Compound	Case	Method	Remark	Result
the reaction CN* → C* + N* on Al/Cu-terminated θ-CuAl2(101)	-	harmonic transition-state theory on RPBE//rev-vdW-DF2	the saddle has no imaginary mode on a rigid slab; the surface itself rearranges	lg(k_fwd/s⁻¹) at 200 °C -7.7; lg(k_fwd/s⁻¹) at 300 °C -4.2; lg(k_fwd/s⁻¹) at 400 °C -1.7
reaction Ti(N(CH3)2)2Cl2* → Ti(N(CH3)2)Cl2* + N(CH3)2* on Si-terminated C54-TiSi2(111) precovered with 8.8 Si per nm²	slab cell with a surface area of 1.36 nm²	harmonic transition-state theory on r2SCAN+rVV10//rev-vdW-DF2	the same calculation in rev-vdW-DF2 missed its lab check on clean surfaces' barriers; DFT didn't follow the whole path; may be too fast, as any rise to the separated fragments isn't counted	lg(k_fwd/s⁻¹) at 200 °C 9.4; lg(k_fwd/s⁻¹) at 300 °C 9.9; lg(k_fwd/s⁻¹) at 400 °C 10.2; log10 of the reaction probability per gas-surface collision at 300 °C -1.3
Cl loss from SiHCl₃* to give SiHCl₂* and Cl* on the Si-terminated (101̄2) facet of TaSi₂ already carrying 17.7 Ta adatoms per nm²	slab cell with a surface area of 1.53 nm²	harmonic transition-state theory on rev-vdW-DF2	this method missed its lab check on clean surfaces' barriers; an adsorbed state may be short-lived; it may split as it lands; the layer has a lower arrangement that the search missed; the saddle is mainly another motion than the bond's breaking; further bonds break past the saddle	lg(k_fwd/s⁻¹) at 200 °C 12.7; lg(k_fwd/s⁻¹) at 300 °C 12.7; lg(k_fwd/s⁻¹) at 400 °C 12.8
reaction Ir(MeCp)(cod)* → Ir(MeCp)* + cod* on Ir(111) precovered with 5.6 CO per nm²	1.61 nm² cell, cod: 1,5-cyclooctadiene	harmonic transition-state theory on RPBE//rev-vdW-DF2	a lower path, on which other bonds change too, may exist; DFT didn't follow the whole path; may be too fast, as any rise to the separated fragments isn't counted; the reactant is unbound in this method, so this means little	lg(k_fwd/s⁻¹) at 200 °C -11.7; lg(k_fwd/s⁻¹) at 300 °C -7.2; lg(k_fwd/s⁻¹) at 400 °C -4.0